First-principles data

* bare Cu(111), HfCl4 adsorbed on a full inhibitor layer of methanesulfonic acid (bound by MeSO3H → CH3SO3* + ½ H2; 5.4 per nm²), 1.48 nm² cell: transition-state theory on r2SCAN+rVV10 (remark: not checked against measurements; the reference layer relaxed to a lower form; with estimated vibrations) log10 of the desorption prefactor of the molecularly adsorbed species in s⁻¹ at 250 °C 16.8, log10 k_des (k_des in s⁻¹) for desorption of the intact molecule at 150 °C 5.0, log10 k_des (k_des in s⁻¹) for desorption of the intact molecule at 250 °C 7.2, log10 k_des (k_des in s⁻¹) for desorption of the intact molecule at 350 °C 8.8
* TiN(111) with a full layer of O in the places of the next N, and H on one O in three, carrying the product of O-H* + MoO2Br2 → O-MoO2Br* + HBr, H2 adsorbed, surface cell area 0.93 nm²: transition-state theory on r2SCAN+rVV10 (remark: not checked against measurements; the reference surface relaxed to a lower form) log10 of the desorption prefactor of the molecularly adsorbed species in s⁻¹ at 250 °C 12.0, log10 k_des (k_des in s⁻¹) for desorption of the intact molecule at 150 °C 12.2, log10 k_des (k_des in s⁻¹) for desorption of the intact molecule at 250 °C 12.2, log10 k_des (k_des in s⁻¹) for desorption of the intact molecule at 350 °C 12.1, log10 k_des (k_des in s⁻¹) for desorption of the intact molecule at 450 °C 12.1
* clean W(110), H2 adsorbed on a full inhibitor layer of butyl(dimethylamino)dimethylsilane (bound by SiMe2(nBu)(NMe2) → SiC8H20N* + ½ H2; 2.0 per nm²), surface cell area 1.48 nm²: transition-state theory on r2SCAN+rVV10 (remark: this method missed its lab check on layers' densities and losses) log10 of the desorption prefactor of the molecularly adsorbed species in s⁻¹ at 250 °C 11.1, log10 k_des (k_des in s⁻¹) for desorption of the intact molecule at 150 °C 11.4, log10 k_des (k_des in s⁻¹) for desorption of the intact molecule at 250 °C 11.4, log10 k_des (k_des in s⁻¹) for desorption of the intact molecule at 350 °C 11.3, log10 k_des (k_des in s⁻¹) for desorption of the intact molecule at 450 °C 11.3